First-principles data

Within transition-state theory on rev-vdW-DF2//r2SCAN+rVV10, the reaction O-H* + Ru(chd)(CO)3 → O-Ru(CO)3(chd·H)* (Ru(chd)(CO)3 = tricarbonyl(1,3-cyclohexadiene)ruthenium) at a full inhibitor layer of butylphosphonic acid (bound by BuPO3H2 + OH* → PC4H10O3* + H2O; 3.4 per nm²), less one molecule per cell, on amorphous SiO2 with 4.1 OH per nm² (1.45 nm² cell, gas at 10 Pa) (remark: not checked against measurements; one patch of a glass that a learned potential made; the slab has a lower form; with estimated vibrations) is found to have a log10 k_fwd (k_fwd in s⁻¹, adsorbed reactant) at 250 °C of -13.0.